* excess oxygen atom in a-Ta50N32O18, in one cell, at the highest saddle of the easiest endless path, with nearby atoms Ta 1.93, Ta 1.97, Ta 2.30, Ta 2.41 Å away, without zero-point energy: RPBE on rescaled r2SCAN geometries (remark: not checked against measurements; the glass itself settled at a site, which makes this unsure; a most stable site has a host atom moved to another place, and a lower one may have been missed; the chain of hops may not join up in DFT; exchange with the host's own atoms wasn't searched, and may be easier; for H in metallic glasses such barriers are mostly above the measured ones; a learned potential made the glass) energy barrier to diffusion E_diff 1.72 eV
* a-InGaZnO (In:Ga:Zn = 1:2:1), O atom (neighbours Ga at 1.85 Å (which has 5 O), Ga at 1.87 Å (5 O), In at 2.11 Å (6 O)), defect-free, quenched sample 7: DFT-r2SCAN (remark: not checked against measurements; a learned potential made the glass) initial-state O 1s binding energy relative to the average for oxygen in the defect-free film -0.72 eV
* bare monoclinic HfO2(001), Al atom (bonded to 2 C and Cl, and to O of the surface) of intact adsorbed AlMe2Cl, coverage 0.95 per nm²: r2SCAN ΔSCF on r2SCAN+rVV10 geometries (remark: its lab check passed, but had no case like this; the surface is metastable, as it has a lower form; its calibration, in a metal, may not carry over; a bond of the surface opens) Al 2p3/2 BE (vs. E_vac of the adsorbate-free surface, one-point calibration to experiment) 78.61 eV
* layered hexagonal phase of Zn0.67Mg0.33O with yttrium on 12.5% of the cation sites and a compensating cation-vacancy concentration of 6.25% of those sites, constrained to stay flat, stress-free, one quasi-random Zn23Mg16Y6O48 cell: HSE06 on r2SCAN+rVV10 geometries (remark: this method missed its lab check) calculated band gap Eg (counting any defect levels) 2.94 eV
* tetragonal (P42/nmc) HfO2 with Y on 12.5% of the cation sites and compensating vacancies on 3.12% of the O sites, with the dopants filling adjacent cation planes in turn, normal to the polar phase's b axis, stress-free, Hf28Y4O62 cell: DFT-PBEsol (remark: not checked against measurements; the tetragonal cell is distorted, and is tetragonal only on average) average ion-clamped dielectric constant ε∞ 5.01
* reaction Al(N(CH3)2)I* → Al(N(CH3)2)* + I* on Al/Cu-terminated θ-CuAl2(101): harmonic transition-state theory on optB88-vdW//rev-vdW-DF2 (remark: the same calculation in rev-vdW-DF2 missed its lab check on barriers; the surface itself rearranges) decadic logarithm of the forward rate coefficient in s⁻¹ at 200 °C 8.5, decadic logarithm of the forward rate coefficient in s⁻¹ at 300 °C 9.2, decadic logarithm of the forward rate coefficient in s⁻¹ at 400 °C 9.7, log10 kb (s⁻¹ per site, unit coverages) at 300 °C 9.9
* adsorbate-free Pt(111) surface, ordered monolayer of the phosphonic acid C8H19O3P (R-PO(OH)2 → RPO3H* + ½ H2, R = octyl), 5 molecules per nm², 1 per cell: rev-vdW-DF2 (remark: this kind of calculation missed its lab check; such changes were mostly too negative; includes a rearrangement of the surface) Φ_coated − Φ_uncoated -2.33 eV
* a-InGaZnO (In:Ga:Zn = 3:2:1), O atom (bonded to 3 In and 1 Ga; to 2 In and 1 Zn without the defect; 3.96 Å from the defect) at an O vacancy (charge +2; the missing O was bonded to 1 In and 2 Ga; nearest metals In at 1.9 Å, Ga at 2.2 Å, Ga at 2.7 Å, Ga at 3.4 Å and Ga at 3.5 Å): DFT-r2SCAN (remark: such values missed their lab check; a learned potential made the glass; includes a lasting rearrangement of the glass; the sign means little, as η is near 1) ¹⁷O quadrupolar coupling constant C_Q 2.13 MHz, quadrupolar asymmetry parameter ηQ 0.94